Compound	Space group	Case	Theory	Remark	Result
Ni10SnSb	C2/m	-	PBEsol+DMFT	-	largest persistent d-electron local moment in the paramagnet 0.180 Bohr magnetons; largest unscreened (instantaneous) d-shell local moment 1.011 Bohr magnetons; QP mass enhancement 1.772
ZnTeO4	P2/c	+1.2% isotropic strain within the (010) plane	r2SCAN	-	V/N 11.3 Å³ per atom
Pt5AlGe	P4/mmm	-	MS-PBEl	-	ΔE_f -0.63 eV/atom
Sr4MnCuO6	C2/m	-	r2SCAN+rVV10	-	ΔE_f -2.56 eV/atom
Sr2LaFeRu2O9	P-3m1	-	PBEsol	-	magnetic moment 0.60 Bohr magnetons per atom
Mg2Zn3CdS2Se4	P1	-4.5% isotropic strain within the (100) plane	HSE06	-	calculated min. direct gap 2.723 eV; elastic strain energy 34.79 meV/atom; average in-plane stress (σ_xx + σ_yy)/2 (tensile > 0) -5.391 GPa
MgYNO	P4/mmm	-	r2SCAN	-	ΔE_f -2.35 eV/atom
Au2AgZn	P4/mmm	at 12 GPa	BLYP	doubtful: it relaxed to a cell whose proportions differ from the given one's by over 8%; without LO-TO splitting	highest phonon wavenumber at q = 0 (without LO–TO splitting) 193 cm^-1